Calculated properties

| Formula | Space group | System | Theory | Remark | Result |
|---|---|---|---|---|---|
| zinc blende AlP | - | $\mathrm{Ta_{Al}}$ defect | HSE06 | - | zero phonon line (hole capture at charge 0) 1.32 eV; relaxation energy (hole capture at charge 0) 0.19 eV; mean phonon energy (hole capture at charge 0) 42 meV; lower bound on the Huang Rhys factor (hole capture at charge 0) 4.4; classical barrier to nonradiative capture (hole capture at charge 0) 1.74 eV; emission peak if radiative (hole capture at charge 0) 1.14 eV |
| CoCp(CO)2 adsorbed on fluorinated monoclinic HfO2(001), with 7.6 bridging F per nm² | - | adsorbed without dissociation, 0.95/nm² | rev-vdW-DF2//r2SCAN+rVV10 | not checked against measurements; one of several forms of this termination; the surface is metastable, as it has a lower form | adsorption energy (negative if bound) -0.77 eV |
| CH$_{3}$CH$_{2}$CHC* on Rh(211) | - | - | r2SCAN+rVV10//rev-vdW-DF2 | the same calculation in rev-vdW-DF2 missed its lab check; the slab's lower magnetic state isn't used | formation energy (against CH4(g) and H2(g)) 2.62 eV |
| Si dangling bond bonded to two O atoms and one Si atom near the interface between SiO$_{2}$ and Si(110) | - | 1.4 Å from interface 1 on the amorphous SiO$_{2}$ side | HSE06 | one site in one model; shallow levels aren't counted | stable charge with the Fermi level at the VBM of Si 1 e; stable charge with the Fermi level at the CBM of Si 0.00 e |
| amorphous In-Zn oxide (In:Zn = 1:5) | - | Zn atom (with a share of the trapped electrons; neighbours O at 1.92, 1.94 and 1.98 Å; nearest metal Zn at 2.69 Å; 2.18 Å from the defect) at an O vacancy (charge 0; the missing O was bonded to 3 In and 2 Zn; nearest metals In at 1.5 Å, Zn at 2.2 Å, Zn at 2.3 Å, In at 2.6 Å and In at 2.6 Å) | LAK on r2SCAN geometries | such values missed their lab check; a learned potential made the glass; the sign means little, as η is near 1 | quadrupole coupling C_Q of ⁶⁷Zn 16.6 MHz; field-gradient asymmetry η 0.88 |
| non-crystalline SiO$_{2}$ of normal mass density from a bond-switching simulation | - | reaction Si-O + HF → Si-F + H-O of one molecule with one Si-O bond, a single typical 1.61 Å bond between the attacked Si (bound to 4 O) and the leaving O (bound to 2 Si, bond angle 141°) | rev-vdW-DF2 on r2SCAN+rVV10 geometries | not checked against measurements; the glass is a bond-switching model | energy of the molecule beside the bond before it reacts (relative to the free gas and the empty glass) -0.25 eV |
| glassy InGaZnO$_{4}$ | - | Zn atom (bonded to 4 O; 3.15 Å from the defect) at an O vacancy holding two H (charge 0; as two H on metals; the missing O was bonded to 3 In and 1 Zn; nearest metals In at 1.8 Å, Zn at 2.0 Å, In at 2.2 Å, In at 2.6 Å and Ga at 3.5 Å) | r2SCAN | not checked against measurements; a learned potential made the glass; includes a lasting rearrangement of the glass; with the core hole its sign may differ | initial-state Zn 1s binding-energy shift (relative to its element's mean in the defect-free film) 0.04 eV; initial-state Zn 1s binding-energy shift (relative to the same atom without the defect) -0.23 eV |
| near-interface Si dangling bond with two C and one N back-bonds at nitrided SiO$_{2}$ on 4H-SiC(11$\bar{2}$0) | - | 0.6 Å into the 4H-SiC from interface 2, total charge 0, reaction: Si-H + HF → Si-F + H2 | HSE06 + transition-state theory with a kT/h prefactor | one path at one site in one model; not checked against measurements | log10 of the zero-point-corrected forward rate per second (at 125 °C) -3.2; log10 of the zero-point-corrected forward rate per second (at 400 °C) 3.6; log10 of the zero-point-corrected reverse rate per second (at 125 °C) -11.7; log10 of the zero-point-corrected reverse rate per second (at 400 °C) -1.4 |
| clean (001) surface of silicon with 2×1 periodicity | - | reaction Si3H8(g) → Si3H7* + H* (dissociative adsorption) at the two atoms of one dimer (bare Si and bare Si), A = 2.36 nm² per surface cell | RPBE//r2SCAN+rVV10 | r2SCAN+rVV10 missed its lab check on barriers; a lower path may exist | activation barrier (from the adsorbed state) 0.17 eV; transition-state energy (relative to the separated reactants) 0.36 eV; reverse barrier 2.02 eV; overall barrier (largest rise from any state to a later one) 0.36 eV |
| TiBr$_{4}$* + AlH$_{2}$* -> AlH$_{2}$Br* + TiBr$_{3}$* on Al-terminated Al$_{3}$Ti (110) | - | - | optB88-vdW//rev-vdW-DF2 | this method puts whole depositions too far uphill; the program warned about an electronic state | reaction energy (each species adsorbed separately) -0.07 eV |
| amorphous Al$_{2}$O$_{3}$ surface with an OH density of 7.2 nm⁻² | - | reaction [C2H3O2]* + Mo(cht)(CO)3 → [C2H3O2]Mo(cht)(CO)2* + CO (Mo(cht)(CO)3 = tricarbonyl(cycloheptatriene)molybdenum) at a full inhibitor layer of acetic acid (bound by AcOH + OH* → C2H3O2* + H2O; 5.4 per nm²), less one molecule per cell,, A = 1.11 nm² per cell | optB88-vdW//r2SCAN+rVV10 | not checked against measurements; one patch of a glass that a learned potential made; the reference layer relaxed to a lower form; the slab has a lower form | reaction energy (from the separated reactants to the adsorbed products) 0.15 eV; reaction energy (from the separated reactants to the separated products) 0.52 eV |
| vacant O site with 2 N occupying 2 adjacent O sites, near the amorphous Al$_{2}$O$_{3}$/amorphous InGaZn$_{4}$O$_{7}$ interface | - | 0.1 Å from interface 1 on the amorphous Al$_{2}$O$_{3}$ side | HSE06 | one site in one model; the defect moves or rebonds away from this site; this method missed its lab check | isotropic N-14 hyperfine coupling of the atom with the most spin (charge state +1) 26.9 MHz |
| monoclinic ZrO$_{2}$ | - | $\mathrm{C_{O}}$-$\mathrm{Ge_{Zr}}$ complex, charge state -2, at the O site coordinated by 4 Zr at 2.15–2.27 Å | r2SCAN | such values missed their lab check, which had only other elements | initial-state Zr 3d binding-energy shift from the perfect crystal (one atom 2.8 Å from the defect's centre) -0.98 eV; initial-state Zr 3d binding-energy shift from the perfect crystal (one atom 2.9 Å from the defect's centre, the lower in value of 2 sorts there) -1.00 eV; initial-state Zr 3d binding-energy shift from the perfect crystal (one atom 2.9 Å from the defect's centre, the higher in value of 2 sorts there) -0.63 eV; initial-state Zr 3d binding-energy shift from the perfect crystal (one atom 3.9 Å from the defect's centre, the lower in value of 2 sorts there) -0.57 eV; initial-state Zr 3d binding-energy shift from the perfect crystal (one atom 3.9 Å from the defect's centre, the higher in value of 2 sorts there) -0.50 eV |
| lone Ir adatom on stepped Cu(111) at the B step (triangular microfacet) | - | - | transition-state theory on r2SCAN+rVV10 | this method missed its lab check on barriers; the adatom is metastable, as it's lower once it enters or rearranges the surface; only a scale, as the barrier is under 3 kT | rate per path of hopping on the terrace (100 °C) 1.5e+11 s⁻¹; rate per path of hopping on the terrace (250 °C) 3.1e+11 s⁻¹; rate per path of hopping on the terrace (400 °C) 4.7e+11 s⁻¹ |
| Si$_{2}$N$_{2}$O | Cmc2$_{1}$ | $\mathrm{H_{i}}$ defect, charge 0, spin 1/2, about Cs symmetry, nucleus: O with 2 Si at 1.62 to 1.63 Å, 2.81 Å from the atom with the most spin | r2SCAN on HSE06 geometries | this charge is never the stable one | quadrupole coupling eQVzz/h of ¹⁷O -5.16 MHz; net spin on the atom (in its Voronoi cell) 0.005 electrons |
| clean Ru(0001) surface | - | reaction HfCp(NMe2)3 → Hf(C5H5)(NMe2)2* + NMe2* (HfCp(NMe2)3 = (cyclopentadienyl)tris(dimethylamido)hafnium) at a full inhibitor layer of acetic acid (bound by AcOH → C2H3O2* + ½ H2; 7.6 per nm²), lateral cell area 1.57 nm², under 10 Pa of gas | transition-state theory on optB88-vdW//r2SCAN+rVV10 | not checked against measurements; a structure isn't fully relaxed; a surface atom is drawn up, over an unknown barrier; from a constrained structure, not a true saddle; with estimated vibrations | log10 of the rate constant of the reaction from the adsorbed state in s⁻¹ (250 °C) -57.9 |
| gaseous LaI3⁻ | - | doublet, anion of: lanthanum triiodide | ωB97X-D3(BJ) | - | Hirshfeld charge on the La atom 0.18 e; Hirshfeld charge on each I atom -0.39 e; Hirshfeld spin population on the La atom 0.92; Hirshfeld spin population on each I atom 0.03 |
| the reaction CH3NC(CH3)NCH2* + O* → CH3NC(CH3)NCH* + OH* on Ni(111) | - | - | optB88-vdW//rev-vdW-DF2 | the same calculation in rev-vdW-DF2 missed its lab check | activation barrier from the separately adsorbed reactants 1.32 eV |
| tetragonal (P42/nmc) ZrO2 with Al on 6.25% of the cation sites, Ge on 3.12% of the cation sites and compensating vacancies on 1.56% of the O sites | - | stress-free, one quasi-random Zr29Al2GeO63 cell | r2SCAN+rVV10 | this method missed its lab check; the polar phase is strongly distorted | energy relative to the polar Pca21 phase -23.7 meV per formula unit |
| bare Cu(100) vs. a-SiO$_{2}$ (4.1 OH/nm²) | - | initial uptake of HfCl4 with no inhibitor, precursor pressure of 10 Pa | transition-state theory on r2SCAN+rVV10 (no better than guessing on published processes) | this method missed its lab check on sticking probabilities; first steps on ideal surfaces, not a film's selectivity; one patch of a glass that a learned potential made; the limits are for a further step that takes 1 s or no time; the slab has a lower form; this approach missed its lab check on selectivity; uptake on Cu(100) may be too high | lower limit of log10 of the uptake rate on Cu(100) over that on SiO2 (250 °C) -3.1; lower limit of log10 of the uptake rate on Cu(100) over that on SiO2 (350 °C) -5.1; upper limit of log10 of the uptake rate on Cu(100) over that on SiO2 (250 °C) 0.0; upper limit of log10 of the uptake rate on Cu(100) over that on SiO2 (350 °C) 0.0 |
| HfO2/SiO2 on Si(001) | - | added Cl atom (bonded to 1 Si at 2.08 Å; 0.4 Å into the amorphous SiO2 from the Si/SiO2 interface at the channel's upper face) at a Si dangling bond (backed by two Si and one O) with added Cl (charge 0; 0.2 Å into the Si from the Si/SiO2 interface at the channel's upper face) in a stack | r2SCAN ΔSCF on HSE06 geometries | atoms' shifts narrowly missed their lab check; one small model of the interface | core-level Cl 2p3/2 binding energy (from the valence band maximum of Si, calibrated to one measured line) 198.74 eV |
| near-interface Sn_Ga plus H in an a-Al$_{2}$O$_{3}$/a-InGa$_{3}$Zn$_{2}$O$_{8}$ stack | - | 0.7 Å from interface 1 on the amorphous InGa$_{3}$Zn$_{2}$O$_{8}$ side | r2SCAN | one site in one model; an unsure charge correction; not checked against measurements | binding energy (positive if bound) relative to interstitial H 5.5 Å into the amorphous InGa3Zn2O8 (Fermi level at the VBM of amorphous InGa3Zn2O8) -0.12 eV; binding energy (positive if bound) relative to interstitial H 5.5 Å into the amorphous InGa3Zn2O8 (Fermi level at mid-gap of amorphous InGa3Zn2O8) -0.12 eV |
| gaseous TaMeCl4 | - | name: tetrachloro(methyl)tantalum | binary-encounter-Bethe (BEB) theory on Hartree-Fock orbitals with an ωB97M-V threshold | not checked against measurements; Hartree-Fock's electronic state may differ from DFT's | electron-impact ionization rate coefficient (Maxwellian electrons, kT = 2 eV) 2.3e-16 m³/s; electron-impact ionization rate coefficient (Maxwellian electrons, kT = 3 eV) 2.5e-15 m³/s; electron-impact ionization rate coefficient (Maxwellian electrons, kT = 5 eV) 2e-14 m³/s; electron-impact ionization rate coefficient (Maxwellian electrons, kT = 10 eV) 1.2e-13 m³/s |
| the gas-phase dissociation TiCl(OH) → TiCl + OH | - | - | B2GP-PLYP-D3(BJ)//ωB97X-D3(BJ) | not checked against measurements | bond dissociation energy at 0 K 5.34 eV |
| Sn-O bond breaking by OH⁻(aq) in SnO$_{2}$ modeled as a Sn(OH)$_{3}$-OSn(OH)$_{3}$ cluster | - | 1 M etchant, +3 explicit H2O, hydrolytic cleavage | ωB97M-V/SMD//B3LYP-D4 | this method missed its lab check; the change with temperature is unreliable; the metal has fewer neighbors than in many solids, so may react far more easily than its film; the metal may hold too few waters; ωB97M-V's barriers on metals are below measured ones; forms with a further bridge, which can be much lower, were left out | Gibbs energy barrier at 80 °C (largest rise from the reactants or any minimum reached first) 45.2 kJ/mol; log10 of the Eyring rate per bond in s⁻¹ (80 °C, 1 mol/L of etchant) 6.2 |
| an isolated pair of neutral Ni and Ga atoms | - | lowest electronic state found, spin-unrestricted | scalar-relativistic Hartree-Fock | unlike r2SCAN's | net number of unpaired spins (0.25 Å apart) 3; net number of unpaired spins (1.1 Å apart) 3; net number of unpaired spins (1.2 Å apart) 3; net number of unpaired spins (1.3 Å apart) 3; net number of unpaired spins (1.4 Å apart) 3; net number of unpaired spins (1.5 Å apart) 3 |
| loss of one Cl atom from adsorbed SiBr$_{3}$Cl to the surface, forming SiBr$_{3}$* and Cl*, on Si-terminated WSi$_{2}$(112) in the tetragonal phase | - | - | harmonic transition-state theory on RPBE//rev-vdW-DF2 | - | log10 of the backward rate constant in s⁻¹ (300 °C, per site at unit coverages) -6.4; log10 of the reaction probability per collision from the gas (300 °C) -12.6 |
| gas-phase dissociative electron attachment e⁻ + SbH2(iPr) → SbH(iPr) + H⁻ | - | - | B2GP-PLYP-D3(BJ)//ωB97X-D3(BJ) | not checked against measurements | thermochemical threshold energy at 0 K 2.20 eV |
| dissociative ionization of gas-phase ZnHI by electron impact to give ZnI⁺ + H + 2e⁻ | - | - | ωB97M-V//ωB97X-D3(BJ) | not checked against measurements | thermochemical threshold energy at 0 K 11.56 eV |
| HfO$_{2}$/Si(001) interface | - | model's 16 Hf atoms bonded to seven O in the amorphous HfO2 in a stack | PBEsol on HSE06 geometries | atoms' shifts narrowly missed their lab check; one small model of the interface; the frozen core made Hf's shifts 21% too large in test molecules | mean initial-state Hf 4f binding-energy shift (relative to the mean line inside the amorphous HfO2) 0.04 eV; lowest initial-state Hf 4f binding-energy shift (relative to the mean line inside the amorphous HfO2) -0.30 eV; highest initial-state Hf 4f binding-energy shift (relative to the mean line inside the amorphous HfO2) 0.56 eV |
| Al(N(CH3)2)3 adsorbed on Al/Rh-terminated RhAl(110) precovered with 12.4 F per nm² | - | in-plane cell area 1.77 nm² | optB88-vdW//rev-vdW-DF2 | the same calculation in rev-vdW-DF2 missed its lab check on clean surfaces; the surface itself rearranges; the layer rearranges into a higher form than its reference, and a lower one may exist; an adsorbed state may be short-lived; the layer has a lower arrangement that the search missed; may include a further rebuilding of the surface | adsorption energy (negative if bound) -3.34 eV |
| YCu | Pm$\bar{3}$m | DFT-r2SCAN optimised crystal structure | LAK + Boltzmann transport with a constant mean free path | the same calculation in r2SCAN missed its lab check | ordinary weak-field Hall coefficient at 295 K (negative if electron-like) 1.06 ×10⁻¹⁰ m³/C |